| formula | space group | system | functional | result |
|---|---|---|---|---|
| Al$_8$Fe$_2$La | Pbam | - | r2SCAN+DMFT at 600 K with a fixed double counting, paramagnetic, from the conductivity under 0.5 eV | plasma energy of the conductivity under 0.5 eV by DMFT 3.24 eV |
| CuTl$_2$Br$_4$ | P4/mmm | gap: own, wavelength: 193, period: 100, width: 30, height: 150 | r2SCAN, with independent particles | film's refractive index n at 193 nm 1.72; film's extinction coefficient k at 193 nm 1.33 |
| murdochite-type MnNi$_6$O$_8$ | - | start: r²SCAN | spin-polarised G0W0@r2SCAN (with PBEsol+U's spin-orbit coupling added) | band gap by G0W0 from r2SCAN with spin-orbit coupling 2.83 eV; splitting of the conduction edge between the spins by G0W0 from r2SCAN with spin-orbit coupling 0.43 eV; margin from the conduction edge up to the lowest empty d level by G0W0 from r2SCAN with spin-orbit coupling 0.00 eV |
| GdBaSb | I4/mmm | - | r2SCAN meta-GGA | bulk modulus 37 GPa |